Simulation summary

When a Fᵢ-Fᵢ pair in diamond-cubic germanium is calculated with r²SCAN, the ε(0/2−) − Ev is 0.48 eV.
When Fe on Ca's site in K2NiF4-type Ca2SiO4 (I4/mmm) is calculated with HSE06, the ε(1+/0) − Ev is 2.01 eV, the Ec − ε(1+/0) is 4.12 eV, the ε(0/1−) − Ev is 4.62 eV, the Ec − ε(0/1−) is 1.50 eV, the ε(1−/2−) − Ev is 6.11 eV and the Ec − ε(1−/2−) is 0.01 eV.